Simulation summary

crystal  symmetry  system  theory  remark  result  experiment
orthorhombic Ga₃AlNP₃  Pmm2  -  r²SCAN+SOC  -  hole effective mass (harmonic mean over directions) 0.292 m_e  -
rhombohedral BaNiCu₂  R-3m  -  DFT-r2SCAN  -  mass per unit volume 6.522 g cm⁻³; average nearest-neighbor distance ⟨dNN⟩ 2.578 Å; length of lattice vector a 4.180 Å; c-axis length 16.31 Å; average distance from the Ba site to its 14 nearest neighbors 3.453 Å  -
Fr2AgGaF6  Fm-3m  -  mTASK  doubtful  hole effective mass (harmonic mean over directions) 2.644 m_e  -
trigonal cerium oxyselenide  P-3m1  -  PBEsol+SOC  -  near-Fermi-level density of states (DOS, window half-width ≈ 0.2 eV) 2.195 states/eV per atom; maximum atom-resolved spin moment 0.812 Bohr magnetons; maximum absolute local orbital moment 0.670 Bohr magnetons  -
rhombohedral ordered PbSe₀.₈Te₀.₂  R-3m  +1% biaxial strain in the (0001) plane  DFT-r2SCAN  -  atomic volume 31 Å^3/atom  -
Sc3Zr  P4/mmm  -  DFT-HSE06  doubtful: it includes the strain energy of another functional's geometry  E_f 0.1 eV per atom  -
tetragonal MnFeAl₂  P4/mmm  -  r²SCAN+SOC  -  near-Fermi-level density of states (DOS, window half-width ≈ 0.2 eV) 0.569 states/eV per atom; maximum atom-resolved spin moment 2.684 Bohr magnetons; maximum absolute local orbital moment 0.023 Bohr magnetons  -
trigonal AcHgO₆I  P312  +3% biaxial strain in the (0001) plane  r²SCAN+D3(BJ)  -  lowest zone-center optical phonon frequency (negative if imaginary) 20.12 1/cm; ⟨ε∞⟩ 3.955; long-wavelength index of refraction (isotropic average) 1.989  -
tetragonal VMo₃Cu₄Al₄  I4mm  at 8 GPa  DFT-HSE06  -  theoretical band gap 0.0 eV  -
cubic Be₃ZnSe₄  P-43m  -  DD-RSH-CAM  -  theoretical min. direct gap 4.026 eV  -
rhombohedral CsRb₂BiF₆  R3  -1% biaxial strain in the (0001) plane  DFT-r2SCAN  -  static relative permittivity 6  -
monoclinic Ba₆Se₃TeS₂  C2/m  -  MACE-MPA-0 (machine-learned potential)  -  compression modulus 39 GPa  -
θ-TaN  P-6m2  -  optB88-vdW  without LO-TO splitting  highest-frequency Γ mode without LO–TO splitting 533 1/cm  -
moganite (SiO2)  C2/c  +1.5% biaxial strain in the (010) plane, other dimensions held  r²SCAN+D3(BJ)-ATM  -  static relative permittivity 4  unstrained SiO2 (amorphous, fused quartz): static permittivity 3.9 (at 1 MHz)
trigonal ordered In₀.₅Ga₀.₅Se  P3m1  at 2 GPa  HSE06+D3  -  volumetric change -6.829 %  -
RuCuAl2  P63mc  -  DFT-HSE06  doubtful  near-Fermi-level density of states (DOS, window half-width ≈ 0.2 eV) 0.268 states/eV per atom  -
hexagonal Cd₃SeTe₂  P6₃mc  -  SOGGA  -  atomic volume 32 Å^3/atom  -
BaSrTe2  R-3m  -  DFT-HSE06  -  theoretical band gap 2.3 eV  -
tetragonal AlB₂N₂P  I-4m2  +3% uniaxial strain along [110]  DFT-r2SCAN  -  length of lattice vector a 3.015 Å; c-axis length 12.55 Å; mass per unit volume 3.135 g cm⁻³; average nearest-neighbor distance ⟨dNN⟩ 1.787 Å; shortest B nearest-neighbour distance 1.735 Å; distance from boron to the furthest atom in its first coordination sphere 1.913 Å  -
orthorhombic ScBiO₄  Cmmm  -  DFT-r2SCAN  without LO-TO splitting  highest-frequency Γ mode without LO–TO splitting 688 1/cm  -
tetragonal Rb₂TeCl₄I₂  I4/m  -  DFT-r2SCAN  -  static relative permittivity 7  -
tetragonal HfTiMoZn  P4mm  -  DFT-r2SCAN  -  E_f -0.2 eV per atom  -
rhombohedral ZnMnF₆  R-3  -  DFT-PBEsol  without LO-TO splitting  highest-frequency Γ mode without LO–TO splitting 622 1/cm  -
BaAg2SiS2Te2  C2  -  DFT-r2SCAN  -  hole effective mass (harmonic mean over directions) 0.471 m_e  -